First-principles data

[PBE+D3(BJ)] PtS2 [P-3m1], freestanding sheet, layer count 2: CBM effective mass = 0.37 m_0
[DFT (r2SCAN)] NbTaTiO6 [C2/m], neutral Nb antisite on the Ta site (site 1 of 2), 36-atom simulation cell: density of states within about 0.4 eV of the Fermi energy = 0.297 states/eV per atom
[DFT-PBEsol] Al2S3 (0001) surface [R-3c], slab thickness = 5.4 Å: avg. NN distance r_NN = 2.239 Å, separation of the film's two opposite outermost atomic planes = 2.933 Å, shortest interatomic distance d_min = 2.194 Å
[HSE06@PBE] CdZnMg8O10 [P2/m]: computed electronic band gap = 4.3 eV
[DFT (LDA)] HfGeO4 (1 0 0) surface [Cmmm], slab thickness = 6.5 Å: surface energy = 1.0 J m⁻²
[DFT-PBE] TiMg2GeO6 [R3], N replacing O (site 2 of 2), 1/24 substitution: lattice parameter a = 5.063 Å, unit cell dimension c = 14.00 Å, average nearest-neighbor distance at the 4-coordinate dopant site = 2.098 Å, change in cell volume per atom = 0.806 %
[Stillinger-Weber (force field)] HgCd2S2Se [Cm]: G_H = 31.97 GPa, E_Hill = 81.42 GPa, Poisson's ratio from the Hill-averaged bulk and shear moduli = 0.274, polycrystalline longitudinal sound velocity = 4.106 km s⁻¹, transverse sound velocity v_t of the polycrystalline aggregate = 2.292 km s⁻¹, Debye temperature from elastic constants = 256.9 K
[DFT-PBEsol] Ge3C [P-4m2]: average volume per atom = 17 Å^3/atom
[WC] PbBaH6 (11-20) surface [R-3m], slab thickness = 10.9 Å: EA = 4.5 eV
[DFT-PBEsol] wurtzite BN (10-10) surface, slab thickness = 6.6 Å: computed electronic band gap = 4.3 eV [experiment: bulk BN (phase not stated): band gap 6.4 eV (300 K, indirect)]
[DFT (r2SCAN)] D0a Ni3Nb (1 0 0) surface, slab thickness = 8.5 Å: workfunction = 4.8 eV
[DFT-PBE] NbZrHfTe6 [Cm], freestanding sheet, layer count 2: density of states within about 0.2 eV of the Fermi energy = 0.534 states/eV per atom